Q: What does r²SCAN give for tetragonal AgCLa2Rh [P4/mmm]?
A: The L* is 80, the a* is -4, the yellowness (b*) is 9 and the chroma in the CIE L*a*b* colour space is 10.

Task: estimate the r²SCAN result for antiperovskite Mn3NPd.
Answer: L* 73, a* -1, yellowness (b*) 5 and chroma in the CIE L*a*b* colour space 5